DFT results

| Compound | Space group | Case | Method | Remark | Formation enthalpy [eV] |
|---|---|---|---|---|---|
| HfTiBr6 | P-31m | neutral H interstitial, 24-atom cell, from the pure elements | r²SCAN+D3(BJ) | doubtful: the reference from which the result counts may be unsound | 0.46 |
| ordered In₀.₅Al₀.₅BN₂ | Pmm2 | neutral vacancy on the N sublattice (next to 1 Al, 2 B and 1 In), 32-atom cell, chemical potentials of the pure elements | r2SCAN | - | 1.20 |